At the WC level, Nb₁₀MoWSn₄ in I-42m (remark: doubtful: it includes the strain energy of another functional's geometry) shows an energy of mixing from Nb5MoSn2 and Nb5WSn2 in the P-4m2 structure of -0.170 meV/atom.